DFT results

PBEsol+D3 gives B1 AlN (-3% biaxial (110) strain at constant perpendicular cell length) a strain energy per atom of 35.70 meV atom⁻¹ and an average in-plane stress (tensile positive) of -24.92 GPa. r2SCAN+D3(BJ) gives MgTe (R-3m) (-2% uniaxial strain along [11-20]) a strain energy per atom of 1.555 meV atom⁻¹ and a uniaxial stress σ (positive in tension) of -0.763 GPa. GGA-PBEsol predicts that ordered BaS0.5Se0.5 (R-3m, No. 166) (uniaxial strain ε = -1.6% along [0001]) has a strain energy per atom of 1.231 meV atom⁻¹ and a uniaxial stress σ (positive in tension) of -0.692 GPa. GGA-PBEsol gives ordered AlP0.2Sb0.8 (I-4, No. 82) ((001) in-plane biaxial strain of -1.2%) a strain energy per atom of 2.246 meV atom⁻¹ and an average in-plane stress (tensile positive) of -1.091 GPa. PET-OMat-S (machine-learned potential) predicts that ScZrRuCo (P4mm, No. 99) ((100) in-plane biaxial strain of +2.4%) has a strain energy per atom of 16.09 meV atom⁻¹ and an average in-plane stress (tensile positive) of 6.277 GPa. MACE-MPA-0 (machine-learned potential) gives CuZn3Te4 (P-43m, No. 215) ((110) in-plane biaxial strain of -2%) a strain energy per atom of 4.937 meV atom⁻¹ and an average in-plane stress (tensile positive) of -1.339 GPa. SevenNet-0 (machine-learned potential) predicts that MgCd2ZnSO3 (Pm) (-0.8% uniaxial strain along [010]) has a strain energy per atom of 0.229 meV atom⁻¹ and a uniaxial stress σ (positive in tension) of -0.567 GPa. r²SCAN gives AgSnGaF6 (P3) (+3% biaxial strain in the (0001) plane, other dimensions held) a strain energy per atom of 8.358 meV atom⁻¹ and an average in-plane stress (tensile positive) of 3.043 GPa. GGA-PBEsol predicts that AlB2PAs2 (Imm2, No. 44) (uniaxial strain ε = -1% along [010]) has a strain energy per atom of 1.083 meV atom⁻¹ and a uniaxial stress σ (positive in tension) of -2.181 GPa. HSE gives In5NP2As2 (R3m) (-0.8% biaxial strain in the (0001) plane) a strain energy per atom of 1.424 meV atom⁻¹ and an average in-plane stress (tensile positive) of -1.145 GPa. PET-OMAD-S (machine-learned potential) predicts that CsH2I (Pmmn, No. 59) ((001) in-plane biaxial strain of +1.6%) has a strain energy per atom of 0.840 meV atom⁻¹ and an average in-plane stress (tensile positive) of 0.275 GPa. PET-OMAD-S (machine-learned potential) gives ordered Cd0.4Zn0.6S0.4Se0.6 (R3m, No. 160) ((11-20) in-plane biaxial strain of +2%) a strain energy per atom of 6.152 meV atom⁻¹ and an average in-plane stress (tensile positive) of 2.090 GPa. rMS-RPBEl predicts that BaCdOSe (P6_3mc, No. 186) (+1.5% biaxial (0001) strain at constant perpendicular cell length) has a strain energy per atom of 3.911 meV atom⁻¹ and an average in-plane stress (tensile positive) of 1.578 GPa. LDA+U predicts that O1-NiO2 (+1.5% shear deformation between [11-20] and [0001]) (remark: doubtful: it relaxed to a cell whose proportions differ from the given one's by over 8%) has a strain energy per atom of 0.124 meV atom⁻¹ and a shear component of the stress tensor of 0.315 GPa. HSE predicts that InGa5BAs7 (R3m, No. 160) (uniaxial ε_[0001] = +3%, ε⊥ = 0) has a strain energy per atom of 9.923 meV atom⁻¹ and a uniaxial stress σ (positive in tension) of 4.648 GPa. r²SCAN predicts that NaScAg2Cl6 (R3, No. 146) ((0001) in-plane biaxial strain of -0.75%) has a strain energy per atom of 0.388 meV atom⁻¹ and an average in-plane stress (tensile positive) of -0.346 GPa.